Simulation summary

1T''-VTe2, +2% biaxial (010) strain at constant perpendicular cell length / rev-vdW-DF2 / density of states within about 0.2 eV of the Fermi level 0.630 states/eV per atom / energy relative to the unstrained cell 5.557 meV/atom / mean in-plane stress, positive in tension 1.753 GPa